{"formula": "a-HfO2 with an OH site density of 6.7 sites/nm²", "case": "reaction O-H* + HfCp(NMe2)3 → O-Hf(C5H5)(NMe2)2* + HNMe2 (HfCp(NMe2)3 = (cyclopentadienyl)tris(dimethylamido)hafnium) at a full inhibitor layer of (dimethylamino)trimethylsilane (bound by SiMe3(NMe2) + H* → SiC3H9* + C2H7N; 2.5 per nm²), less one molecule per cell,, supercell area of 1.19 nm²", "xc": "optB88-vdW//r2SCAN+rVV10", "remark": "not checked against measurements; one patch of a glass that a learned potential made", "E_TS relative to the separated reactants [eV]": -0.73, "surface reaction barrier starting from the adsorbed state [eV]": 0.68, "ΔE_TS, inhibited minus uninhibited surface, each at its best site [eV]": 1.01, "ΔE_rxn (separated reactants → adsorbed products) [eV]": -0.84, "reaction energy between isolated reactants and isolated products [eV]": -0.94}
{"formula": "clean Cu(111) surface", "case": "HfCl4 adsorbed on a full inhibitor layer of butanethiol (bound by BuSH → C4H9S* + ½ H2; 6.1 per nm²), less one molecule per cell,, supercell area of 1.48 nm²", "xc": "transition-state theory on optB88-vdW//r2SCAN+rVV10", "remark": "not checked against measurements; with estimated vibrations", "Arrhenius activation energy of molecular desorption at 250 °C [eV]": 0.58, "log10 k_des (k_des in s⁻¹) for desorption of the intact molecule at 150 °C": 9.6, "log10 k_des (k_des in s⁻¹) for desorption of the intact molecule at 250 °C": 10.9, "log10 k_des (k_des in s⁻¹) for desorption of the intact molecule at 350 °C": 11.8}
{"formula": "the aqueous cleavage of the Si-N bond of Si(NHSiH3)2F-NHSiH3 (a cluster model of silicon nitride) by HF with HCl", "case": "3 further explicit waters, etchant at 1 mol/L, its parts already together, an alternative to the lowest path found, associative path", "xc": "ωB97M-V/SMD//B3LYP-D4", "remark": "this method missed its lab check; ωB97M-V's Si-N barriers are far below those from measured etch rates", "ΔG‡(25 °C, largest rise from reactants or any earlier minimum) [kJ/mol]": 46.4}
{"formula": "initially bare bixbyite In2O3(111) surface at an adsorbed HBr coverage of 10.1 nm⁻²", "case": "cell area 1.78 nm²", "xc": "RPBE//r2SCAN+rVV10", "remark": "a rebuilt layer, which a real surface needn't reach", "shift of the vacuum level from the unmodified surface, relative to the potential deep in the slab [eV]": 1.65}
{"formula": "perovskite-type CaTiO3 in which zirconium replaces 4 of the titanium atoms in 8 formula units", "case": "one quasirandom arrangement, vanishing stress tensor, sp. gr. P1, pseudocubic directions labeled so that a ≤ b ≤ c", "xc": "DFT (PBEsol)", "remark": "the same calculation in r2SCAN+rVV10 missed its lab check; the cell is polar, so this may be a frozen ferroelectric's response", "frequency of the soft mode polarized along a [cm-1]": 64, "ω_soft (E ∥ b) [cm-1]": 197, "soft phonon frequency for polarization along c [cm-1]": 102, "soft-mode fraction of the ionic dielectric constant along a": 0.52, "soft-mode share of the b-axis lattice permittivity": 0.10, "Δε_soft/ε_ion along c": 0.09}
{"formula": "amorphous Al2O3 with 7.2 OH per nm²", "case": "reaction O-H* + Hf(MeCp)2Me2 → O-Hf(MeCp)Me2* + MeCpH (Hf(MeCp)2Me2 = dimethylbis(methylcyclopentadienyl)hafnium), 2.22 nm² cell", "xc": "optB88-vdW//r2SCAN+rVV10", "remark": "not checked against measurements; one patch of a glass that a learned potential made; the slab has a lower form", "ΔE_rxn (separated reactants → adsorbed products) [eV]": -1.28, "reaction energy between isolated reactants and isolated products [eV]": -0.52, "ΔE_des (gaseous product) [eV]": 0.77}
{"formula": "Ir(111), with a quarter layer of O in fcc hollows (2×2)", "case": "C atom (in C9H15Pt; bonded to H, 2 C and Pt, and to Ir of the surface) of the adsorbed product of the step Pt(MeCp)Me3 → C9H15Pt* + H* (Pt(MeCp)Me3 dissociates at a C-H bond of the ring's methyl), coverage 0.98 per nm²", "xc": "PBEsol ΔSCF on r2SCAN+rVV10 geometries", "remark": "its lab check passed, but had no case like this; the product may have lower forms", "C 1s binding energy (referenced to the Fermi level, calibrated to one measured line) [eV]": 284.44}
{"formula": "β-ZrF4(100)", "case": "top Zr atom (originally bonded to 6 F) carrying 1 dmae (the surface has 1 F fewer; dmae = 2-dimethylaminoethoxide), 1.54 nm² cell", "xc": "r2SCAN+rVV10", "Bader atomic charge of Zr [e]": 2.78, "total ligand charge by Bader partitioning [e]": -0.38, "outward displacement Δz of the zirconium atom [Å]": 0.07, "bond length from the Zr atom to its nearest bonded surface atom [Å]": 2.07, "CN of Zr to the surface (remaining bonds, excluding ligands)": 5}
{"formula": "S_Si in PtSi(011) (Si termination, depth 3.1 Å)", "case": "c > a > b cell setting", "xc": "BEEF-vdW on rescaled rev-vdW-DF2 geometries", "remark": "the same calculation in rev-vdW-DF2 missed its lab check on pure metals", "substitution energy of S for Si (S referenced to gas-phase H2S minus H2, Si to solid Si) [eV]": 2.14, "segregation energy relative to the equivalent site 5.1 Å below the surface (negative if this site is favored) [eV]": 0.28}
{"formula": "TiN(111), with a full layer of O in the places of the next N, and H on one O in three, carrying the product of O-H* + MoO2Cl2 → O-MoO2Cl* + HCl", "case": "reaction MoO2Cl* + H2 → (MoO2Cl·H2)* (with its H-H bond parted), cell footprint 0.93 nm², gas pressure set to 10 Pa", "xc": "transition-state theory on optB88-vdW//r2SCAN+rVV10", "remark": "not checked against measurements; includes a surface proton's move; other bonds change too; with estimated vibrations", "log10 of the net rate per site in s⁻¹ at 150 °C, for this reaction in the absence of competing ones": -23.8, "log10 of the net rate per site in s⁻¹ at 250 °C, for this reaction in the absence of competing ones": -18.8, "log10 of the net rate per site in s⁻¹ at 350 °C, for this reaction in the absence of competing ones": -15.4, "log10 of the net rate per site in s⁻¹ at 450 °C, for this reaction in the absence of competing ones": -13.0}
{"formula": "the gas-phase dissociation BBr3(py)⁻ → BBr2(py)⁻ + Br", "case": "py: pyridine", "xc": "ωB97M-V//ωB97X-D3(BJ)", "remark": "not checked against measurements", "reaction energy for dissociation at 0 K [eV]": 3.51}
{"formula": "adlayer of TiCp on Si/Ti-terminated C54-TiSi2(131) (axes a < b < c)", "case": "A = 1.11 nm²", "xc": "rev-vdW-DF2", "work function at an adsorbate density of 3.6 nm⁻² [eV]": 3.81, "average Bader charge per adsorbate at a coverage of 3.6 nm⁻² [e]": 0.53, "work function at an adsorbate density of 4.5 nm⁻² [eV]": 3.35, "average Bader charge per adsorbate at a coverage of 4.5 nm⁻² [e]": 0.36}
{"formula": "gaseous BH(NMe2)", "case": "name: (dimethylamido)hydridoboron", "xc": "binary-encounter-Bethe (BEB) theory on Hartree-Fock orbitals with an ωB97M-V threshold", "remark": "not checked against measurements", "maximum total electron-impact ionization cross section [Å²]": 9.90, "electron ionization (EI) cross-section peak energy [eV]": 74}
{"formula": "an isolated pair of neutral K and Rb atoms", "case": "lowest electronic state found", "xc": "scalar-relativistic r2SCAN", "HOMO eigenvalue at an interatomic distance of 1.2 Å [eV]": -2.93, "HOMO eigenvalue at an interatomic distance of 1.3 Å [eV]": -3.26, "HOMO eigenvalue at an interatomic distance of 1.4 Å [eV]": -3.14, "HOMO eigenvalue at an interatomic distance of 1.5 Å [eV]": -2.99, "HOMO eigenvalue at an interatomic distance of 1.6 Å [eV]": -2.91, "HOMO eigenvalue at an interatomic distance of 1.8 Å [eV]": -2.83}
{"formula": "a-Ta2O5 with an OH site density of 4.7 sites/nm²", "case": "reaction O-H* + Hf(NMe2)4 → O-Hf(NMe2)3* + HNMe2 (Hf(NMe2)4 = tetrakis(dimethylamido)hafnium) at a full inhibitor layer of (dimethylamino)trimethylsilane (bound by SiMe3(NMe2) + H* → SiC3H9* + C2H7N; 3.9 per nm²), cell footprint 1.27 nm², gas pressure set to 10 Pa", "xc": "transition-state theory on optB88-vdW//r2SCAN+rVV10", "remark": "not checked against measurements; from a constrained structure, not a true saddle; one patch of a glass that a learned potential made; the slab has a lower form; with estimated vibrations", "log10 of the first-order rate constant for reaction of the adsorbed species, in s⁻¹, at 250 °C": -46.2}
{"formula": "N vacancy in the near-interface region of Si3N4 on polar-face GaN", "case": "4.0 Å into amorphous Si3N4 from interface 2 (N face, (000-1), of GaN), site bonded to 3 Si", "xc": "r2SCAN meta-GGA", "remark": "one site in one model; shallow levels aren't counted", "energetically favoured charge state with E_F at the top of the GaN valence band [e]": 3, "stable defect charge state at E_F = E_C of GaN [e]": 1}
{"formula": "process PH(CF3)(g) + e⁻ → P(CF3)(g) + H⁺(g) + 2e⁻", "xc": "CCSD(T)//ωB97X-D3(BJ)", "remark": "not checked against measurements", "thermodynamic threshold (T = 0 K) [eV]": 16.85}
{"formula": "one Al atom on free-standing monolayer 1T-HfS2 with one S vacancy in the upper face", "xc": "r2SCAN+rVV10", "remark": "not checked against measurements", "penetration barrier from above, relative to the landing site [eV]": 2.28, "through-layer migration barrier for an atom landing on the lower face, relative to its landing site [eV]": 1.67}
{"formula": "gallium zinc oxide (amorphous, 5 Ga per 1 Zn)", "case": "Ga atom (bonded to 5 O; 3.77 Å from the defect) at interstitial H (charge -1; as H on metal; nearest metals Ga at 1.5 Å, Ga at 2.0 Å, Ga at 3.2 Å, Zn at 3.3 Å and Ga at 3.6 Å)", "xc": "LAK on r2SCAN geometries", "remark": "such values missed their lab check; a learned potential made the glass; usually not the lowest form at this charge; includes a lasting rearrangement of the glass; the sign means little, as η is near 1", "⁷¹Ga NMR quadrupolar coupling parameter C_Q [MHz]": 12.2}
{"formula": "methylated amorphous SiO2 with 2.8 Si-CH3/nm² and 1.4 OH/nm² (model of SiOCH)", "case": "reaction O-H* + RuCp2 → O-Ru(C5H5)* + CpH (RuCp2 = bis(cyclopentadienyl)ruthenium) at a full inhibitor layer of (dimethylamino)trimethylsilane (bound by SiMe3(NMe2) + H* → SiC3H9* + C2H7N; 0.7 per nm²), cell footprint 1.45 nm², gas pressure set to 10 Pa", "xc": "transition-state theory on rev-vdW-DF2//r2SCAN+rVV10", "remark": "not checked against measurements; one patch of a glass that a learned potential made; the slab may have a lower form; with estimated vibrations", "E_a(from adsorbed state, 250 °C) in the Arrhenius rate law [eV]": 2.35, "log10 of the first-order rate constant for reaction of the adsorbed species, in s⁻¹, at 250 °C": -10.6, "log10 of the rate constant of the reverse reaction in s⁻¹ at 250 °C": 6.9, "Arrhenius-form activation energy for release of the gaseous product from the surface at 250 °C [eV]": 1.35, "log10(k_des/s⁻¹) of the gaseous product at 250 °C": 5.5, "log10 of the fraction of impinging molecules that react at 250 °C": -24.0}
{"formula": "β-silicon nitride", "case": "C_N-C_N pair, charge -1, spin 1/2, on the N site with 3 Si at a mean 1.73 Å and the N site with 3 Si at a mean 1.73 Å, about C3h symmetry, nucleus: N with 3 Si at 1.70 to 1.74 Å, 2.89 Å from the atom with the most spin, mean of 3 alike", "xc": "HSE06 hybrid DFT", "remark": "this charge is never the stable one", "¹⁴N principal hyperfine coupling constant (smallest in magnitude) [MHz]": -1.71, "nitrogen-14 hyperfine interaction tensor eigenvalue with the middle absolute value [MHz]": -2.69, "¹⁴N hyperfine A-tensor eigenvalue with the largest absolute value [MHz]": -2.83, "core polarisation term of the ¹⁴N isotropic HFCC [MHz]": -0.25}
{"formula": "amorphous InGaZnO4 (cooled at 270 K/ps)", "case": "In atom (bonded to 6 O at 2.10 to 2.30 Å), defect-free, quenched sample 1", "xc": "r2SCAN with semicore states", "remark": "such values missed their lab check, which had only other elements; a learned potential made the glass", "¹¹⁵In quadrupolar coupling constant C_Q [MHz]": 223}
{"formula": "the reaction SiFI2* → SiFI* + I* on Ni-terminated δ-Ni2Si(100) (axes b < a < c)", "xc": "harmonic transition-state theory on rev-vdW-DF2", "remark": "this method missed its lab check on barriers; an adsorbate has partly split; no saddle, as the path falls straight to the products", "log10 of the reverse rate coefficient in s⁻¹ per surface site at 300 °C, for unit coverages of the reacting species": 5.9}
{"formula": "SiH2Cl* on Si-terminated CoSi2(111) precovered by CH2CHCH2* at 6.3 nm⁻²", "case": "A = 1.12 nm²", "xc": "RPBE//rev-vdW-DF2", "remark": "the same calculation in rev-vdW-DF2 missed its lab check on clean surfaces; the surface itself rearranges; the layer rearranges into a higher form than its reference, and a lower one may exist; the search may have missed a lower arrangement of the layer", "energy of formation from SiH4(g), HCl(g) and H2(g) [eV]": 0.64, "coverage-induced change in adsorption energy from the clean surface (positive if weaker) [eV]": 1.74}